Calculated properties

- interstitial C at the asymmetric 35.4° grain boundary (1 -4 1)/(-11 -4 5) (Σ27) in bcc W, site ranked 1 of 77 from the most stable by a learned potential, 0.78 solute atoms per nm²: r²SCAN (remark: not checked against measurements; the solute changed the boundary's structure) segregation energy from its most stable site in bulk W (negative if bound) -3.43 eV